{"formula": "Ba2TiRuO6", "sg": "Pmm2, #25", "case": "shear strain of +2.25% between the [010] and [100] directions", "xc": "PBEsol", "average DOS within approximately ±0.2 eV of the Fermi level [states/eV per atom]": 0.393, "spin polarisation near the Fermi level [%]": 9.35, "largest local spin magnetic moment μ_spin [Bohr magnetons]": 0.195, "elastic strain energy [meV atom⁻¹]": 2.219, "tangential stress [GPa]": 2.503}
{"formula": "Ir5NiGe3Si3", "sg": "Imm2, #44", "xc": "PBEsol", "calculated bandgap energy [eV]": 0.00}
{"formula": "B1 magnesium oxide", "case": "under uniaxial strain of -0.8% in the [111] direction", "xc": "GW (G0W0@PBE)", "calculated bandgap energy [eV]": 7.66, "observed": "unstrained MgO (Fm-3m): band gap 7.7 eV (approximate)"}
{"formula": "Ca2FeMoAs4", "sg": "P-4m2", "case": "at 6 GPa", "xc": "r2SCAN", "calculated bandgap energy [eV]": 0.00}
{"formula": "SrAl2ZrO6", "sg": "R32, #155", "xc": "PBE0@PBE", "calculated Eg (direct) [eV]": 6.151}
{"formula": "wurtzite cadmium selenide", "sg": "P6_3mc, #186", "case": "under biaxial strain of +1.5% in the (0001) plane", "xc": "vdW-DF-C09", "lowest zone-center optical phonon frequency (negative if imaginary) [cm-1]": 17.70}
{"formula": "Ba2SrTi3O9", "sg": "P4mm, #99", "case": "under biaxial strain of +2.4% in the (001) plane", "xc": "PBEsol", "remark": "doubtful", "directionally averaged hole effective mass (harmonic mean) [m0]": 1.188}
{"formula": "PdIr3Si2", "sg": "P-3m1, #164", "case": "at 3 GPa", "xc": "PBE", "lattice constant a [angstrom]": 4.164, "lattice parameter c [angstrom]": 5.564, "D_calc [g/cc]": 14.70, "nearest-neighbor distance averaged over all atoms [angstrom]": 2.518, "mean first-shell distance at the Ir site [angstrom]": 2.703}
{"formula": "CsCl-type LaHg", "sg": "Pm-3m", "xc": "WC", "average DOS within approximately ±0.2 eV of the Fermi level [states/eV per atom]": 1.455, "avg. Fermi velocity vF [10⁵ m/s]": 3.140}
{"formula": "In4AlAs5", "sg": "Cm, #8", "xc": "PBEsol", "E_f [eV per atom]": -0.24}
{"formula": "Ga2SeS", "sg": "P-6m2, #187", "case": "under uniaxial strain of -2.4% in the [1-100] direction, other dimensions fixed", "xc": "PBE+D3(BJ)", "nearest-neighbor distance averaged over all atoms [angstrom]": 2.399, "smallest first-neighbour distance of selenium [angstrom]": 2.441, "maximum distance from Se to its first-shell neighbors [angstrom]": 2.450}
{"formula": "Ag2Ga2SSe3", "sg": "P3m1", "case": "on the lattice of In2Ga2SSe3", "xc": "PBEsol+D3(BJ)", "calculated bandgap energy [eV]": 0.00}
{"formula": "RuSi", "sg": "P63/mmc", "case": "started as wurtzite", "xc": "r2SCAN", "V/N [Å³ per atom]": 16.8}
{"formula": "Re2S3Se", "case": "two-dimensional crystal", "xc": "rSCAN", "average DOS within approximately ±0.2 eV of the Fermi level [states/eV per atom]": 0.275}
{"formula": "YSc4InN6", "sg": "P4mm", "xc": "PBEsol", "D_calc [g/cc]": 5.389, "nearest-neighbor distance averaged over all atoms [angstrom]": 2.216, "lattice constant a [angstrom]": 3.233, "lattice parameter c [angstrom]": 13.78, "avg. NN distance at the In site (6 neighbors) [angstrom]": 2.344}
{"formula": "KLuS2", "sg": "R-3m", "xc": "PBEsol", "conduction-band effective mass [m0]": 0.48}
{"formula": "HfTa3O8", "sg": "P4/mmm, #123", "xc": "SevenNet-0 (machine-learned potential)", "E_f [eV per atom]": -2.67}
{"formula": "MnTe", "sg": "Fm-3m", "case": "spins ferromagnetic", "xc": "LDA", "average DOS within approximately ±0.4 eV of the Fermi level [states/eV per atom]": 0.680, "spin polarisation near the Fermi level [%]": -31.03, "largest local spin magnetic moment μ_spin [Bohr magnetons]": 4.360, "observed": "MnTe (NiAs type, P63/mmc): ordered moment 5 μB (for Mn)"}
{"formula": "Cu2AuSn", "sg": "Fm-3m", "xc": "PET-OMat-S (machine-learned potential)", "elastic tensor component C11 [GPa]": 95.50, "elastic tensor component C12 [GPa]": 105.7, "elastic tensor component C44 [GPa]": 37.67}
{"formula": "MgZnO2", "sg": "P-4m2, #115", "xc": "PBEsol", "lowest zone-center optical phonon frequency (negative if imaginary) [cm-1]": 181.2, "average ε∞": 3.803, "direction-averaged n(0)": 1.950}
{"formula": "eta-Cu2In", "case": "at 5 GPa", "xc": "optB88-vdW", "average DOS within approximately ±0.2 eV of the Fermi level [states/eV per atom]": 0.190}
{"formula": "Mg3SeTe2", "sg": "P-6m2, #187", "xc": "PBEsol", "lowest zone-center optical phonon frequency (negative if imaginary) [cm-1]": 16.24}
{"formula": "Zr4HfC2N3", "sg": "I4/mmm", "xc": "SevenNet-0 (machine-learned potential)", "remark": "without LO-TO splitting", "maximum zone-center phonon frequency (no LO-TO splitting) [cm-1]": 568}
{"formula": "calcium fluoride (CaF2)", "sg": "P4_2/mnm, #136", "case": "at 2.5 GPa", "xc": "PET-OMat-S (machine-learned potential)", "enthalpy relative to the fluorite phase [meV atom⁻¹]": 77.44}